Simulation summary

Within DFT (PBEsol), TaNb2WC4 (R-3m) (20% unlike-species pairs, R-3m ordering) is found to have a volume per atom of 10.8 A^3/atom. WGaP (C2) ((001)-plane biaxial strain: +4.5%) was studied in DFT (PBEsol) (remark: doubtful: it relaxed to a cell whose proportions differ from the given one's by over 8%), where its volume per atom equals 14.7 A^3/atom.